brannerite cadmium metavanadate by r²SCAN -> electronic part of the relative permittivity (ε_el) 5.52
Ga3AsO6 (Pm, No. 6) by r²SCAN -> electronic part of the relative permittivity (ε_el) 3.64
K2Na(BF4)3 (C2) by r²SCAN -> electronic part of the relative permittivity (ε_el) 1.67
NaBeSb (P63/mmc, No. 194) by r²SCAN -> electronic part of the relative permittivity (ε_el) 8.64
LiTlBeCl6 (P1, No. 1) by r²SCAN -> electronic part of the relative permittivity (ε_el) 3.61
Hg2Zn3(CN)4Cl2 (C222, No. 21) by r²SCAN -> electronic part of the relative permittivity (ε_el) 2.40
hafnium carbodiimide (Hf(CN2)2) (C2/m, No. 12) by r²SCAN -> electronic part of the relative permittivity (ε_el) 4.64
Cs2SrCl4 (I4/mmm, No. 139) by r²SCAN -> electronic part of the relative permittivity (ε_el) 2.83
SrAcAlO4 (I4mm, No. 107) by r²SCAN -> electronic part of the relative permittivity (ε_el) 3.87, wavenumber of the lowest optical phonon at the Γ point 113 1/cm, wavenumber of the highest vibrational mode at the Brillouin zone center with TO–LO splitting 671 1/cm, average frequency ω_avg of the polar lattice vibrations 215 1/cm
lithium calcium orthosilicate (Li2CaSiO4) (Pmc21, No. 26) by r²SCAN -> electronic part of the relative permittivity (ε_el) 2.85, wavenumber of the lowest optical phonon at the Γ point 57 1/cm, wavenumber of the highest vibrational mode at the Brillouin zone center with TO–LO splitting 1020 1/cm, average frequency ω_avg of the polar lattice vibrations 125 1/cm
AgPb2InS4 (C2/m, No. 12) by r²SCAN -> electronic part of the relative permittivity (ε_el) 11.22
MgBe2Cl6 (C2/m) by r²SCAN -> electronic part of the relative permittivity (ε_el) 2.91
FrLaO2 (P63/mmc, No. 194) by HSE06 -> electronic part of the relative permittivity (ε_el) 3.84, lowest optical phonon frequency 30 1/cm, highest phonon frequency 437 1/cm
LiSrP (P-6m2, No. 187) by HSE06 -> electronic part of the relative permittivity (ε_el) 6.89, wavenumber of the lowest optical phonon at the Γ point 132 1/cm, wavenumber of the highest vibrational mode at the Brillouin zone center with TO–LO splitting 466 1/cm
KLaO2 (R-3m, No. 166) by r²SCAN -> electronic part of the relative permittivity (ε_el) 3.47, wavenumber of the lowest optical phonon at the Γ point 90 1/cm, wavenumber of the highest vibrational mode at the Brillouin zone center with TO–LO splitting 490 1/cm
CsWAsO6 (P312, No. 149) by r²SCAN -> electronic part of the relative permittivity (ε_el) 3.47, wavenumber of the lowest optical phonon at the Γ point -48 1/cm, wavenumber of the highest vibrational mode at the Brillouin zone center with TO–LO splitting 808 1/cm